Simulation summary

When a neutral missing Mg atom (V_Mg) (site 1 of 2) in Mg2IrCuO6 (R3) (calculated in a cell of 40 atoms) is calculated with DFT-PBEsol, the density of states within about 0.4 eV of the Fermi energy is 0.593 states/eV per atom.
When the (001) facet of perovskite CaRuO3 (film thickness 5.3 Å) is calculated with DFT-HSE06 (remark: doubtful: the result may have an error that comes from the set-up or the analysis), the maximum local spin moment is 1.171 μ_B.
We ran DFT-PBEsol on LaCeCoNiN (Imma) and found that its cell volume per atom is 18 A^3/atom.
We ran DFT-PBEsol on the (100) facet of K3InBr4 (I4/mmm) (film thickness 9.8 Å) and found that its IP is 4.5 eV.
When MnNi4 (C2/m) is calculated with PBEsol+DMFT, the maximum dynamically screened moment of a d shell in the paramagnetic state is 3.177 μ_B and the max. instantaneous d moment is 3.433 μ_B.
We ran DFT-HSE06 on Y4Ga2N (I4/mmm) (remark: doubtful: it includes the strain energy of another functional's geometry) and found that its heat of formation is -0.9 eV per atom.
When Mo substituting for Nb (next to 8 Nb) in Nb3Ru (P4/mmm) (1 in 24) is calculated with DFT-PBEsol, the density of states within about 0.4 eV of the Fermi energy is 0.616 states/eV per atom.
When the (10-10) facet of Ca3PdAl3Ge2 (P-62m) (film thickness 18.0 Å) is calculated with DFT-r2SCAN, the work function is 3.0 eV.